Computed values

H$_{2}$SiMoO$_{6}$ [R$\bar{3}$] by PBE -> electron effective mass 1.29 electron masses
AlB$_{5}$P$_{6}$ [P$\bar{6}$m2] by PBE+D3(BJ) -> electron effective mass 0.43 electron masses
Mg4GeSiO8 [I-4] by PBEsol -> electron effective mass 0.38 electron masses
Sr$_{2}$OSe [R$\bar{3}$m] by PBE -> electron effective mass 0.46 electron masses
VTaO$_{5}$ [P2$_{1}$/m] by PBE -> electron effective mass 2.38 electron masses
Ga$_{4}$In$_{2}$Se$_{3}$S$_{3}$, freestanding sheet, +1.5% uniaxial strain along the shortest lattice vector by PBEsol -> electron effective mass 0.20 electron masses
ordered Mg$_{0.25}$Zn$_{0.75}$O [Amm2], uniaxial [100] strain of +1% by PBE -> electron effective mass 0.22 electron masses
NbTaLu$_{2}$O$_{8}$ [Immm], uniaxial [001] strain of +1.2% by r2SCAN (remark: doubtful) -> electron effective mass 1.06 electron masses
WHfO$_{5}$ [Pmn2$_{1}$] by PBE -> electron effective mass 0.68 electron masses
Sn$_{2}$KBr$_{5}$ [I4/mcm] by r2SCAN (remark: doubtful) -> electron effective mass 0.40 electron masses
NbTaK$_{2}$O$_{6}$ [R3m], -2.25% biaxial strain in (0001), no Poisson relaxation by PBE -> electron effective mass 0.41 electron masses
In3Ga5Se8, sheet, +2% biaxial strain in its plane by r²SCAN+D3(BJ) -> electron effective mass 0.17 electron masses
GaB2PAs2 [P3m1] by LDA -> electron effective mass 0.32 electron masses
SnSiO4 [Fmmm], on the lattice of GeSiO4 by r2SCAN -> electron effective mass 0.76 electron masses
Ge4SSe3 [Pm] by GLLB-SC (remark: doubtful: the k-points may have missed a band edge, or a crossing of bands) -> electron effective mass 0.26 electron masses
AuRbSe [Cmcm], under biaxial strain of +1.6% in the (100) plane by PW91 -> electron effective mass 0.53 electron masses